Crystal & Space group & System & Method & Remark & Calculated band-gap energy [eV] \\
\hline
trigonal WNbC & P3̄m1 & - & optB86b-vdW & - & 0.00 \\
tetragonal Sn₃Si₇ & I4̄m2 & under 1.5 GPa & HISS & doubtful & 0.22 \\